Computed values

Crystal & Space group & Case & Theory & Energy relative to the P21 order with 67% unlike pairs [meV/atom] \\
\hline
LiAgCO3 & P1, no. 1 & P1 order with 67% unlike pairs & DFT (PBEsol) & 6.136 \\